trigonal Sn2Ge5Si5 (No. 156) | GGA-PBE | cell parameter a: 4.093 Å | unit-cell edge length c: 20.07 Å | mass density: 4.226 g/cc | mean nearest-neighbour distance: 2.466 Å | minimum first-shell distance around Si: 2.352 Å | d_max from Si to its first coordination shell: 2.622 Å
1T-RhTe2 (No. 164) | DFT-LDA | DOS within ~0.2 eV of E_F: 0.544 states/eV per atom | mean carrier speed at the Fermi energy: 6.579 10⁵ m/s
monoclinic Au3In2Bi (No. 12) | r2SCAN meta-GGA | DOS within ~0.2 eV of E_F: 0.360 states/eV per atom
rocksalt VO | HSE03 | total magnetic moment per atom: 0.00 μ_B/atom